First-principles data

According to DFT (r2SCAN), an O atom (bonded to 3 In and 1 Zn; 3.28 Å from the defect) at interstitial H (charge -1; as H on metal; nearest metals In at 1.8 Å, In at 1.9 Å, Zn at 2.9 Å, In at 3.0 Å and In at 3.2 Å) in amorphous In-Zn oxide (In:Zn = 2:1) (remark: such values missed their lab check; a learned potential made the glass; usually not the lowest form at this charge) has a ¹⁷O quadrupolar coupling constant C_Q of 2.64 MHz and an EFG asymmetry parameter η of 0.50.
At the DFT (r2SCAN) level, an O atom (bonded to 1 Ga and 2 Zn; to 2 Ga and 2 Zn without the defect; 3.71 Å from the defect) at an O vacancy holding two H (charge +2; as one H on metal and a hydroxyl; the missing O was bonded to 2 In and 2 Zn; nearest metals In at 2.1 Å, In at 2.1 Å, Zn at 2.2 Å, Zn at 2.5 Å and Ga at 3.4 Å) in InGaZnO4 (amorphous, quench rate = 3 K/ps) (remark: such values missed their lab check; a learned potential made the glass) shows a ¹⁷O quadrupolar coupling constant C_Q of 4.65 MHz and an EFG asymmetry parameter η of 0.37.
At the LAK on r2SCAN geometries level, an O atom (bonded to 2 In and 1 Ga at 1.83 to 2.19 Å) in amorphous In-Ga-Zn oxide (In:Ga:Zn = 10:1:1) (defect-free, quenched sample 7) (remark: such values missed their lab check; a learned potential made the glass) shows a ¹⁷O quadrupolar coupling constant C_Q of 4.81 MHz.
According to r2SCAN with semicore states, an O atom (bonded to 2 In, 1 Ga and 1 Zn at 1.86 to 2.40 Å) in amorphous In-Ga-Zn-O (In:Ga:Zn = 3:2:1) (quenched sample no. 4, free of defects) (remark: such values missed their lab check; a learned potential made the glass) has a ¹⁷O quadrupolar coupling constant C_Q of 3.67 MHz.
At the LAK on r2SCAN geometries level, an O atom (bonded to 1 In, 1 Ga and 1 Zn; 3.22 Å from the defect) at interstitial H (charge -1; as H on metal; nearest metals Zn at 1.8 Å, In at 2.0 Å, Zn at 2.0 Å, Ga at 3.1 Å and Zn at 3.6 Å) in amorphous In-Ga-Zn-O (In:Ga:Zn = 1:3:2) (remark: such values missed their lab check; a learned potential made the glass; usually not the lowest form at this charge; includes a lasting rearrangement of the glass) shows a ¹⁷O quadrupolar coupling constant C_Q of 4.69 MHz.
According to LAK on r2SCAN geometries, an O atom (bonded to 1 In and 2 Ga; 3.74 Å from the defect) at interstitial H (charge +1; as a hydroxyl; nearest metals In at 2.6 Å, In at 2.6 Å, In at 3.0 Å, In at 3.4 Å and In at 3.4 Å) in a-InGaO (In:Ga = 1:1) (remark: such values missed their lab check; a learned potential made the glass) has a ¹⁷O quadrupolar coupling constant C_Q of 4.72 MHz.
At the LAK on r2SCAN geometries level, an O atom (bonded to 4 In; 3.97 Å from the defect) at interstitial H (charge +1; as a hydroxyl; nearest metals Ga at 2.5 Å, In at 2.5 Å, Ga at 2.7 Å, In at 2.7 Å and Ga at 3.0 Å) in amorphous In-Ga oxide (In:Ga = 3:1) (remark: such values missed their lab check; a learned potential made the glass; includes a lasting rearrangement of the glass) shows a ¹⁷O quadrupolar coupling constant C_Q of 2.18 MHz.
At the LAK on r2SCAN geometries level, an O atom (bonded to 1 In and 2 Ga; 3.89 Å from the defect) at interstitial H (charge -1; as a hydroxyl; nearest metals Ga at 2.5 Å, Ga at 2.6 Å, In at 2.8 Å, In at 3.0 Å and In at 3.1 Å) in a-InGaO (In:Ga = 1:2) (remark: such values missed their lab check; a learned potential made the glass; metals trap two of the electrons, and in HSE06 such forms are almost never as stable as charge +1; includes a lasting rearrangement of the glass) shows a ¹⁷O quadrupolar coupling constant C_Q of 4.23 MHz.
According to LAK on r2SCAN geometries, an O atom (bonded to 3 Ga; 2.29 Å from the defect) at interstitial H (charge +1; as a hydroxyl; nearest metals Ga at 2.4 Å, Ga at 2.4 Å, Ga at 2.8 Å, Zn at 2.9 Å and Ga at 3.0 Å) in amorphous In-Ga-Zn-O (In:Ga:Zn = 1:4:1) (remark: such values missed their lab check; a learned potential made the glass) has a ¹⁷O quadrupolar coupling constant C_Q of 4.64 MHz.
According to DFT (r2SCAN), an O atom (bonded to 4 Zn; 3.87 Å from the defect) at an O vacancy (charge 0; the missing O was bonded to 1 Ga and 3 Zn; nearest metals Zn at 1.5 Å, Ga at 1.7 Å, Zn at 2.2 Å, Zn at 2.2 Å and Zn at 3.3 Å) in a-GaZnO (Ga:Zn = 1:2) (remark: such values missed their lab check; a learned potential made the glass) has a ¹⁷O quadrupolar coupling constant C_Q of 3.67 MHz and an EFG asymmetry parameter η of 0.57.
According to DFT (r2SCAN), an O atom (bonded to 2 Ga and 1 Zn; 3.61 Å from the defect) at interstitial H (charge +1; as a hydroxyl; nearest metals Zn at 2.2 Å, Zn at 2.5 Å, Ga at 2.7 Å, Zn at 2.7 Å and Ga at 2.8 Å) in a-GaZnO (Ga:Zn = 1:1) (remark: such values missed their lab check; a learned potential made the glass; includes a lasting rearrangement of the glass) has a ¹⁷O quadrupolar coupling constant C_Q of 5.50 MHz and an EFG asymmetry parameter η of 0.34.
At the DFT (r2SCAN) level, an O atom (bonded to 1 In and 3 Zn; 3.42 Å from the defect) at an O vacancy (charge +2; the missing O was bonded to 1 In and 3 Zn; nearest metals Zn at 2.0 Å, Zn at 2.2 Å, Zn at 2.5 Å, In at 2.6 Å and In at 3.3 Å) in a-InZnO (In:Zn = 1:5) (remark: such values missed their lab check; a learned potential made the glass) shows a ¹⁷O quadrupolar coupling constant C_Q of 2.82 MHz and an EFG asymmetry parameter η of 0.22.